Calculated properties

RPBE on rescaled r²SCAN geometries predicts that the bound Br–vacancy pair, with the vacancy on the Ru site, in RuAl [Pm-3m] (remark: not checked against measurements; the small cell strains the interstitial, raising its energy) has a base-10 logarithm of the number of vacancies per host atom needed to bind half of the bromine atoms at 100 °C of -68.1, a base-10 logarithm of the number of vacancies per host atom needed to bind half of the bromine atoms at 400 °C of -38.4 and a base-10 logarithm of the number of vacancies per host atom needed to bind half of the bromine atoms at 800 °C of -24.5.

r²SCAN+rVV10 on rescaled r²SCAN geometries predicts that the bound Br–vacancy pair, with the vacancy on the Ni site, in NiSi [Pnma] (remark: not checked against measurements; the small cell strains the interstitial, raising its energy) has a base-10 logarithm of the number of vacancies per host atom needed to bind half of the bromine atoms at 100 °C of -28.5, a base-10 logarithm of the number of vacancies per host atom needed to bind half of the bromine atoms at 400 °C of -16.0 and a base-10 logarithm of the number of vacancies per host atom needed to bind half of the bromine atoms at 800 °C of -10.2.

PBEsol on rescaled r²SCAN geometries predicts that the bound Br–vacancy pair, with the vacancy on the Ti site, in TiAl [P4/mmm] (remark: not checked against measurements; run without spin, though r2SCAN would give the crystal moments) has a base-10 logarithm of the number of vacancies per host atom needed to bind half of the bromine atoms at 100 °C of -48.5, a base-10 logarithm of the number of vacancies per host atom needed to bind half of the bromine atoms at 400 °C of -27.3 and a base-10 logarithm of the number of vacancies per host atom needed to bind half of the bromine atoms at 800 °C of -17.4.